Calculated properties

- AlLiSi (P4/nmm, tetragonal): MACE-MPA-0 (machine-learned potential) ΔHf -0.14 eV atom⁻¹
- rhombohedral BiFeO3 (R3c): PBE (remark: not the ground state) maximum local spin moment 3.654 μ_B [measured: ordered moment 3.7 μB (perovskite, for Fe, neutron diffraction)]
- CNb4P3 (P3m1, trigonal), neutral carbon vacancy defect (site 2 of 2), 48 atoms per supercell, pure elements as reference: r2SCAN formation energy 2.05 eV
- Li4O6SbV (C2, monoclinic): AM05+U maximum local spin moment 1.894 μ_B
- C54 Si2Ti (Fddd, orthorhombic), (001) slab, thickness t = 4.2 Å: PBEsol average distance from each atom to its closest neighbor 2.472 Å, extent of the slab's atomic coordinates along the surface normal 2.208 Å, smallest interatomic separation 2.443 Å
- AlAs3GaIn (P3m1, trigonal), (11-20) slab, thickness t = 8.3 Å: SevenNet-0 (machine-learned potential) surface energy per unit area 0.46 J/m^2
- Se4SnTi (C2/m, monoclinic), 2D sheet, N = 2 layers: LDA DOS within ~0.2 eV of EF 0.221 states/eV per atom
- CuFe2Ni (P4/mmm, tetragonal), (110) slab, thickness t = 3.6 Å: PBE magnetic moment per atom 1.66 μB/atom
- hexagonal close-packed Zr, (0001) slab, thickness t = 10.2 Å: LDA DOS within ~0.2 eV of EF 1.551 states/eV per atom
- MoSe4Te4W3 (Pm, monoclinic), neutral molybdenum-on-tungsten antisite (next to 2 Se, 4 Te and 2 W), supercell of 24 atoms: r2SCAN+rVV10 average nearest-neighbor outward relaxation at the defect site 0.001 Å, largest displacement of a host atom 0.017 Å
- wurtzite TeZn (P63mc, hexagonal), (11-20) slab, thickness t = 8.6 Å: HSE06@PBE VBM depth below vacuum 5.83 eV [measured: TeZn (F-43m): ionisation energy 5.79 eV]
- Sc2Hf2CuAg3 (I4mm): LAK DOS within ~0.4 eV of EF 0.923 states/eV per atom
- GaAl2N3 (Cm), Pb substituting for Al (site 4 of 4), 1 in 12: LDA cell spin magnetic moment 0.926 μ_B, maximum local spin moment 0.138 μ_B
- C2HfSi (Cmc21, orthorhombic), neutral carbon vacancy defect (next to 3 Hf and 1 Si), +1.5% biaxial epitaxial strain on (10-10) (ordered-phase indexing), 32-atom simulation cell: r2SCAN+D3(BJ) (remark: doubtful: the moment doesn't fit the electron count, so bands are partly filled on this k-mesh) cell spin magnetic moment 1.125 μ_B, maximum local spin moment 0.067 μ_B
- Al2Cu (P-3m1, trigonal): PBEsol DOS within ~0.2 eV of EF 0.269 states/eV per atom, mean carrier speed at the Fermi energy 9.384 10⁵ m/s
- MgO6Sn2Zn (R3, rhombohedral): PBE a-axis lattice constant 5.350 Å, lattice parameter c 14.30 Å
- O2SeY2 (P-3m1, trigonal), (11-20) slab, thickness t = 5.8 Å: PET-OMAD-S (machine-learned potential) surface energy per unit area 1.16 J/m^2
- CsH2PO4 (P21/m), Si substituting for P, 1 in 4: PBE+D3 (remark: doubtful) cell spin magnetic moment 0.000 μ_B, maximum local spin moment 0.000 μ_B
- Nb4NiSi (P4/mcc), Pt substituting for Ni, 1 in 4: SCAN DOS within ~0.4 eV of EF 0.787 states/eV per atom
- Li2CaNb2O7 (Cmcm): r2SCAN+rVV10 computed band gap Eg 2.41 eV
- pyrite-type ZnSe2 (Pa-3), (110) surface, 6.6 Å film: PBEsol VBM depth below vacuum 5.05 eV
- AlGa3P4 (P-4m2, tetragonal), phosphorus-site silicon (next to 4 Ga), 1 out of 16: PBE+D3(BJ) substitution energy 1.84 eV
- InN3Sc2 (C2/m, monoclinic): PBE volume per atom 12.1 Å^3/atom
- Mo4S7Se (P3m1, trigonal), neutral selenium-on-molybdenum antisite (site 2 of 4), supercell of 48 atoms: PBE+D3(BJ) average nearest-neighbor outward relaxation at the defect site 0.073 Å, largest displacement of a host atom 0.120 Å